We ran v2-sregTM on a Sn-on-W substitution (Sn_{W}) (site 1 of 2) in hexagonal Ta3W4N7 [P-6m2] (25% Sn) and found that its DOS within ~0.4 eV of E_F is 0.299 states/eV per atom.
When monoclinic TaPt2SeS4Te [Cm] is calculated with HSE06+D3(BJ), the DOS within ~0.4 eV of E_F is 0.139 states/eV per atom.
When a neutral Ba-on-In antisite (Ba_{In}) in tetragonal Ba2SrIn [P4mm] (32-atom cell) is calculated with PBEsol, the DOS within ~0.4 eV of E_F is 1.220 states/eV per atom.
We ran r²SCAN on a W-on-Ta substitution (W_{Ta}) in orthorhombic TaNb2Ru5 [Pbam] (1 in 4) and found that its DOS within ~0.4 eV of E_F is 0.492 states/eV per atom.
When a Cl-on-S substitution (Cl_{S}) (site 1 of 4) in monoclinic TaSn3S8 [P2/m] (1 in 16) is calculated with r2SCAN-L, the DOS within ~0.4 eV of E_F is 0.304 states/eV per atom.
When a neutral Ag-on-Ga antisite (Ag_{Ga}) (9-fold site) in rhombohedral Ag6InGa8 [R-3] (30-atom cell) is calculated with PBEsol (remark: doubtful), the DOS within ~0.4 eV of E_F is 0.295 states/eV per atom.
We ran PBEsol on an Au-on-Ni substitution (Au_{Ni}) in tetragonal CaNi2Cu4 [I4/mmm] (1 in 8) and found that its DOS within ~0.4 eV of E_F is 0.589 states/eV per atom.
We ran HSE06 on a Ga-on-Pd substitution (Ga_{Pd}) in orthorhombic TaPd2 [Immm] (1 in 18) and found that its DOS within ~0.4 eV of E_F is 0.431 states/eV per atom.
When orthorhombic Sr2Au2Sb [Immm] is calculated with SCAN, the DOS within ~0.4 eV of E_F is 0.414 states/eV per atom.
When a Te-on-As substitution (Te_{As}) in monoclinic Sc4PAsSb2 [P2/m] (1 in 4) is calculated with PBEsol, the DOS within ~0.4 eV of E_F is 0.268 states/eV per atom.
When monoclinic Y2Pd2Ga3 [C2/m] is calculated with vdW-DF-C09, the DOS within ~0.4 eV of E_F is 0.578 states/eV per atom.
We ran HSEsol on a N-on-O substitution (N_{O}) (next to 1 Ir) in tetragonal La2IrO5 [I-4] (1 in 20) and found that its DOS within ~0.4 eV of E_F is 0.028 states/eV per atom, its spin polarisation in the vicinity of the Fermi level is -35.15 %, its M_tot per cell is 1 Bohr magnetons and its largest atomic spin magnetic moment is 1.383 Bohr magnetons.
We ran optB88-vdW on Bi substituting for Sb in HgSb2 [P-3m1] (8.33% Bi) and found that its DOS within ~0.4 eV of E_F is 0.336 states/eV per atom.
We ran vdW-DF3-opt2 on monoclinic VMoO5 [Cm] and found that its DOS within ~0.4 eV of E_F is 0.250 states/eV per atom.
When Pt substituting for Ag (13-fold site) in Ag2Cu [P4/nmm] (1 in 16) is calculated with SCAN+rVV10, the DOS within ~0.4 eV of E_F is 0.277 states/eV per atom.
We ran WC on substitutional Pt (Pt_{Nb}) in bcc Nb (1 in 32) and found that its DOS within ~0.4 eV of E_F is 1.307 states/eV per atom.